First-principles data

[r2SCAN ΔSCF on r2SCAN+rVV10 geometries] amorphous SiO2 with a surface OH density of 4.1 nm⁻², C atom (in C3H10N, which has no bond to the surface; bonded to 3 H and N) of reacted HNEtMe (turned into C3H10N (with H from the slab, with no bond to the surface)), 0.69 nm⁻² coverage (remark: its lab check passed, but had no case like this; one small patch, and a learned potential made the glass; the surface is metastable, as it has a lower form; other products may be lower): BE(C 1s) relative to E_vac of the surface prior to adsorption (single-line experimental calibration) = 292.39 eV